Computed values

Formula & Symmetry & Functional & Remark & Energy of mixing from Hg2GeTe4 and Zn2GeTe4 in the I-4 structure [meV/atom] \\
\hline
monoclinic ZnHg₃Ge₂Te₈ & C2, monoclinic & Hartree-Fock & doubtful: it includes the strain energy of another functional's geometry & 7.679 \\